formula & symmetry & case & functional & remark & result \\
\hline
amorphous InGaZnO_x (In/Ga/Zn molar ratio 5/1/6) & - & In atom (neighbours O at 2.05, 2.12, 2.17, 2.17 and 2.20 Å; nearest metal Zn at 2.96 Å; 2.46 Å from the defect) at an O vacancy (charge +2; the missing O was bonded to 3 In; nearest metals In at 2.3 Å, In at 2.5 Å, In at 3.0 Å, In at 3.2 Å and In at 3.3 Å) & r2SCAN & not checked against measurements; a learned potential made the glass; includes a lasting rearrangement of the glass; without the cell's charged background, about 0.2 eV higher per unit of positive charge; with the core hole its sign may differ & In 1s XPS binding energy shift (initial-state approximation) referenced to the mean of all In sites in the defect-free film 0.35 eV; In 1s binding energy shift without final-state effects, relative to the same atom in the absence of the defect 0.64 eV \\
tetragonal (P42/nmc) HfO2 with Cr on 6.25% of the cation sites and compensating vacancies on 1.56% of the O sites & - & stress-free, one quasi-random Hf30Cr2O63 cell & r²SCAN+rVV10 & the tetragonal cell is distorted, and is tetragonal only on average & cell volume per cation 33.28 Å3; total spin magnetic moment per cell, from a ferromagnetic starting configuration 6 μ_B \\
SiC & P6_3mc & interstitial helium at a (0001) triple Shockley-type stacking fault, (5,3) in Zhdanov notation,, 4H polytype, Zhdanov notation read towards the Si face, charge state 0 & PBEsol on rescaled r²SCAN geometries (VASP) & not checked against measurements & ΔE_seg (most stable site in or adjacent to the fault, < 0 if bound) -0.005 eV \\
a-InGaZnO4 (low density, 5.53 g/cc) & - & Ga atom (neighbours O at 1.84, 1.85 and 1.89 Å; H at 1.58 Å; nearest metal Zn at 3.01 Å; 1.58 Å from the defect) at an O vacancy holding one H (charge -1; as H on metal; the missing O was bonded to 2 In and 1 Ga; nearest metals Ga at 2.0 Å, In at 2.6 Å, In at 2.9 Å, Ga at 2.9 Å and Zn at 3.3 Å) & r2SCAN & not checked against measurements; a learned potential made the glass; metals trap two of the electrons, and in HSE06 such forms are almost never as stable as charge +1; without the cell's charged background, about 0.2 eV higher per unit of positive charge; with the core hole its sign may differ & Ga 1s XPS binding energy shift (initial-state approximation) referenced to the mean of all Ga sites in the defect-free film -0.04 eV; Ga 1s binding energy shift without final-state effects, relative to the same atom in the absence of the defect 0.26 eV \\
the gas-phase dissociative ionization e⁻ + AlMe(NHtBu) → AlMe⁺ + NHtBu + 2 e⁻ & - & - & CCSD(T)//ωB97X-D3(BJ) & not checked against measurements & minimum energy thermochemically required for the reaction at 0 K 10.55 eV \\
Langmuir–Hinshelwood reaction O* + H2O* → 2 OH* on Mo(110) & - & - & r²SCAN+rVV10//rev-vdW-DF2 & not checked against measurements & reaction energy with each species adsorbed separately -0.41 eV \\
otherwise hydrogen-covered silicon (110) face & - & band of the Si-Si stretch of SiH3 bonded to Si (mixed with the Ge-Si stretch of SiH2 bonded to Ge and Si; one mode per cell) at the reacting site after the step Si2H6(g) → Si2H5* + H* (at two bonded surface atoms (bare Ge and bare Ge)), computational cell 1.3 nm² in area & PBEsol & not checked against measurements; the product may have lower forms; rough, from few k-points & IR intensity per cell summed over both in-plane directions 3.9 km/mol \\
gaseous Sr(OH)2 & - & name: dihydroxostrontium & CCSD(T)//ωB97X-D3(BJ) & not checked against measurements & VIE 9.56 eV; ionization energy (adiabatic) 8.59 eV; vertical first electron affinity 0.32 eV; adiabatic electron affinity Eea 0.45 eV; VDE of the anion 0.54 eV \\
Cu & Fm-3m & jump of one solute Co atom into a neighboring Cu vacancy, 2.53 Å jump with fractional vector 0, 0.5, 0.5 & PBEsol & not checked against measurements; the saddle point is unconfirmed & migration barrier 0.95 eV \\
amorphous form of In2O3 & - & In atom (bonded to 5 O; 3.78 Å from the defect) at an O vacancy holding two H (charge 0; as two H on metals; the missing O was bonded to 4 In; nearest metals In at 1.8 Å, In at 2.4 Å, In at 2.5 Å, In at 3.1 Å and In at 3.7 Å) & r2SCAN & not checked against measurements; a learned potential made the glass; with the core hole its sign may differ & In 1s XPS binding energy shift (initial-state approximation) referenced to the mean of all In sites in the defect-free film 0.16 eV; In 1s binding energy shift without final-state effects, relative to the same atom in the absence of the defect 0.08 eV \\
[Sr(C2H3O2)(H2O)8]⁺ cation in water & - & capped square antiprismatic, singlet, ligand bound by 1 carboxyl O; ligand, in any protonation state: acetate & B3LYP-D4/C-PCM with no outer waters & - & highest ν_harm 3850 cm-1 \\
initially bare (110)-oriented InP after a surface uptake of 8.2 × 10¹⁴ HBr/cm² & - & periodic surface cell, 1.47 nm² in area & r²SCAN+rVV10 & a rebuilt layer, which a real surface needn't reach; from a provisional projection & baseline mean ICOHP per surviving P–In back bond, prior to modification, surface P that goes on to bond 1 added H -4.49 eV; mean ICOHP of remaining phosphorus–indium back bonds after the modification at surface P attached to 1 added H -4.50 eV \\